Simulation summary

We ran HSE06 on a Hg_Mg center in periclase (MgO) (charge +2, spin 1, about Oh symmetry, nucleus: Mg with 6 O at 2.03 to 2.13 Å, 4.29 Å from the atom with the most spin, mean of 6 alike) (remark: the isotropic part lacks core polarization) and found that its ²⁵Mg isotropic hyperfine coupling constant is -0.06 MHz and its anisotropic ²⁵Mg hyperfine coupling constant b (A∥ = a + 2b) is -0.27 MHz.